Computed values

compound; case; functional; remark; harmonic frequency [cm⁻¹]
pristine Si(100) in the p(2×2) asymmetric-dimer structure; band of the Mo-O stretch of O bonded to Mo and Si (one mode per cell) at the reacting site after the step MoO2Cl2 → MoO2Cl* + Cl*, 1.2 nm² cell; r2SCAN+rVV10; the product may have lower forms; 598